ordered Cd0.2Hg0.8Te [I-4] by PBEsol => formation energy per atom -0.19 eV atom⁻¹